Simulation summary

compound & symmetry & system & method & remark & result \\
\hline
Y4RuCu3 & - & (110) film, about 7 Å thick, with Zn for the outermost Cu & DFT (PBEsol) & - & avg. NN distance r$_{NN}$ 2.906 Å; thickness d from the bottommost to the topmost atom 4.939 Å; distance from a substituted site to the nearest host atom in the film 2.941 Å \\
Sr$_{3}$P$_{2}$(10$\bar{1}$0) slab & P$\bar{3}$m1 & 8.8 Å film & DFT (PBEsol) & - & avg. NN distance r$_{NN}$ 2.914 Å; slab thickness between the outermost nuclei 7.256 Å; shortest interatomic distance 2.899 Å \\
Ca$_{5}$MgS$_{6}$(010) slab & C2/m & 17.7 Å film & HSE06 hybrid DFT & - & avg. NN distance r$_{NN}$ 2.719 Å; slab thickness between the outermost nuclei 15.83 Å; shortest interatomic distance 2.561 Å \\
AgAlS$_{2}$(100) slab & Pna2$_{1}$ & 9.9 Å film & HSE06 hybrid DFT & - & avg. NN distance r$_{NN}$ 2.277 Å; slab thickness between the outermost nuclei 8.395 Å; shortest interatomic distance 2.168 Å \\
half-Heusler NaCdAs(110) slab & - & 13.8 Å film & r2SCAN meta-GGA & - & avg. NN distance r$_{NN}$ 2.783 Å; slab thickness between the outermost nuclei 12.34 Å; shortest interatomic distance 2.680 Å \\
Pt$_{3}$Pd$_{2}$(110) slab & I4/mmm & 3.9 Å film & r2SCAN meta-GGA & - & avg. NN distance r$_{NN}$ 2.683 Å; slab thickness between the outermost nuclei 2.018 Å; shortest interatomic distance 2.616 Å \\
BaPdIn(001) slab & C2/m & 11.4 Å film & r2SCAN meta-GGA & - & avg. NN distance r$_{NN}$ 2.800 Å; slab thickness between the outermost nuclei 9.556 Å; shortest interatomic distance 2.702 Å \\
ZrNb$_{3}$N$_{4}$(11$\bar{2}$0) slab & P$\bar{6}$m2 & 6.0 Å film & r2SCAN meta-GGA & - & avg. NN distance r$_{NN}$ 2.081 Å; slab thickness between the outermost nuclei 4.645 Å; shortest interatomic distance 2.000 Å \\
MgGa$_{2}$GeN$_{4}$(100) slab & I$\bar{4}$2m & 6.9 Å film & r2SCAN meta-GGA & - & avg. NN distance r$_{NN}$ 1.862 Å; slab thickness between the outermost nuclei 6.707 Å; shortest interatomic distance 1.791 Å \\
MgPd$_{6}$Ga$_{8}$(0001) slab & R$\bar{3}$ & 10.3 Å film & r2SCAN meta-GGA & - & avg. NN distance r$_{NN}$ 2.540 Å; slab thickness between the outermost nuclei 8.599 Å; shortest interatomic distance 2.493 Å \\
Pd$_{5}$Ni(110) slab & P4/mmm & 3.8 Å film & r2SCAN meta-GGA & - & avg. NN distance r$_{NN}$ 2.594 Å; slab thickness between the outermost nuclei 1.946 Å; shortest interatomic distance 2.492 Å \\
In$_{2}$Te$_{3}$(10$\bar{1}$1) slab & R$\bar{3}$c & 9.2 Å film & r2SCAN meta-GGA & - & avg. NN distance r$_{NN}$ 2.867 Å; slab thickness between the outermost nuclei 7.399 Å; shortest interatomic distance 2.842 Å \\
La$_{2}$Ni$_{3}$Ge(11$\bar{2}$0) slab & P$\bar{6}$m2 & 6.1 Å film & r2SCAN meta-GGA & - & avg. NN distance r$_{NN}$ 2.537 Å; slab thickness between the outermost nuclei 4.303 Å; shortest interatomic distance 2.242 Å \\
ScWN$_{3}$(010) slab & P2$_{1}$/m & 6.9 Å film & HSE06 hybrid DFT & - & avg. NN distance r$_{NN}$ 1.866 Å; slab thickness between the outermost nuclei 5.461 Å; shortest interatomic distance 1.726 Å \\
Sc$_{5}$SbTe$_{4}$(100) slab & I4/m & 9.2 Å film & r2SCAN meta-GGA & - & avg. NN distance r$_{NN}$ 2.808 Å; slab thickness between the outermost nuclei 8.706 Å; shortest interatomic distance 2.731 Å \\
KZnSb(11$\bar{2}$0) slab & P$\bar{6}$m2 & 6.7 Å film & HSE06 hybrid DFT & - & avg. NN distance r$_{NN}$ 2.831 Å; slab thickness between the outermost nuclei 4.969 Å; shortest interatomic distance 2.487 Å \\
AuAl$_{8}$(001) slab & I4/mmm & 4.0 Å film & r2SCAN meta-GGA & - & avg. NN distance r$_{NN}$ 2.636 Å; slab thickness between the outermost nuclei 3.061 Å; shortest interatomic distance 2.598 Å \\
VPt$_{8}$ & - & (110) slab, about 12 Å thick, with Ni for the outermost Pt & DFT (PBEsol) & - & avg. NN distance r$_{NN}$ 2.510 Å; thickness d from the bottommost to the topmost atom 9.019 Å; distance from a substituted site to the nearest host atom in the film 2.359 Å \\
KAuC$_{2}$(110) slab & P4/mmm & 12.0 Å film & HSE06 hybrid DFT & - & avg. NN distance r$_{NN}$ 1.885 Å; slab thickness between the outermost nuclei 9.195 Å; shortest interatomic distance 1.235 Å \\
BaInGe(11$\bar{2}$0) slab & P3m1 & 9.1 Å film & r2SCAN meta-GGA & - & avg. NN distance r$_{NN}$ 2.962 Å; slab thickness between the outermost nuclei 7.391 Å; shortest interatomic distance 2.625 Å \\
AgSnCrSe3 & Cmcm & (010) surface, 14.4 Å film & r2SCAN meta-GGA & - & avg. NN distance r$_{NN}$ 2.562 Å; slab thickness between the outermost nuclei 12.47 Å; shortest interatomic distance 2.449 Å \\
CrPd4 & I4/m & (001) surface, 5.8 Å film & r2SCAN meta-GGA & not the ground state & avg. NN distance r$_{NN}$ 2.706 Å; slab thickness between the outermost nuclei 3.840 Å; shortest interatomic distance 2.674 Å \\
θ-CuGa$_{2}$(001) slab & P4/mmm & 17.3 Å film & r2SCAN meta-GGA & - & avg. NN distance r$_{NN}$ 2.565 Å; slab thickness between the outermost nuclei 15.08 Å; shortest interatomic distance 2.507 Å \\
ordered ZrS$_{1.5}$Se$_{0.5}$ & C2/m & two-dimensional (2D) nanosheet, 1 layer & HSE06+D3 & - & avg. NN distance r$_{NN}$ 2.571 Å; thickness d from the bottommost to the topmost atom 3.305 Å; lattice parameter a 3.696 Å; lattice parameter b 12.79 Å \\
Ti$_{3}$Zr$_{2}$C$_{2}$N$_{3}$(100) slab & C2/m & 9.0 Å film & r2SCAN meta-GGA & - & avg. NN distance r$_{NN}$ 2.068 Å; slab thickness between the outermost nuclei 7.808 Å; shortest interatomic distance 1.967 Å \\
NiCu$_{6}$(001) slab & C2/m & 15.0 Å film & DFT (PBEsol) & - & avg. NN distance r$_{NN}$ 2.474 Å; slab thickness between the outermost nuclei 13.73 Å; shortest interatomic distance 2.448 Å \\
Cr$_{3}$Pd$_{7}$(100) slab & C2/m & 13.5 Å film & r2SCAN meta-GGA & not the ground state & avg. NN distance r$_{NN}$ 2.640 Å; slab thickness between the outermost nuclei 12.01 Å; shortest interatomic distance 2.594 Å \\
SrCuZnGe$_{2}$ & - & (100) slab, about 9 Å thick (on the ordered crystal's own axes), with Cd for the outermost Zn & DFT (PBEsol) & - & avg. NN distance r$_{NN}$ 2.623 Å; thickness d from the bottommost to the topmost atom 7.269 Å; distance from a substituted site to the nearest host atom in the film 2.673 Å \\
TaNb$_{2}$W$_{2}$Mo & - & (100) slab, about 10 Å thick (on the ordered crystal's own axes), with Al for the outermost Mo & DFT (PBEsol) & - & avg. NN distance r$_{NN}$ 2.669 Å; thickness d from the bottommost to the topmost atom 8.006 Å; distance from a substituted site to the nearest host atom in the film 2.733 Å \\
TiW$_{4}$(110) slab & I4/m & 10.0 Å film & r2SCAN meta-GGA & - & avg. NN distance r$_{NN}$ 2.625 Å; slab thickness between the outermost nuclei 8.669 Å; shortest interatomic distance 2.530 Å \\
YNiCu(110) slab & Pmma & 9.4 Å film & r2SCAN meta-GGA & - & avg. NN distance r$_{NN}$ 2.467 Å; slab thickness between the outermost nuclei 8.006 Å; shortest interatomic distance 2.289 Å \\
MnCo$_{3}$Al$_{4}$(110) slab & P4/mmm & 4.0 Å film & DFT (PBEsol) & - & avg. NN distance r$_{NN}$ 2.448 Å; slab thickness between the outermost nuclei 2.347 Å; shortest interatomic distance 2.414 Å \\